First-principles data

- formation of the [WO2(C3H2O4)(OH)(H2O)]⁻ anion by H⁺ release from aqueous [WO2(C3H3O4)(OH)(H2O)], ligand, in any protonation state: malonate: DLPNO-CCSD(T)/CBS//B3LYP-D4 plus ωB97M-V/SMD solvation with no outer waters and a literature proton hydration energy (remark: the same calculation in ωB97M-V/SMD missed its lab check; the method's mean absolute error on like measurements is 4.4 log units) pK_a at 25 °C -1.0